{"formula": "NiAl(110) with a terrace Cl coverage of 1.1 nm⁻²", "case": "etch step *Ni + *Cl → NiCl(g) (the Ni is an adatom, and takes Cl from the terrace), 0.92 nm² surface cell", "xc": "r2SCAN+rVV10", "Ni-Cl distance at the transition state (a bond that the reaction forms) [Å]": 2.98, "Ni-Cl distance at the transition state (a bond that the reaction breaks, shorter of two) [Å]": 2.57, "Ni-Cl distance at the transition state (a bond that the reaction breaks, longer of two) [Å]": 3.28, "lower bound on the transition state's imaginary frequency [cm-1]": 77}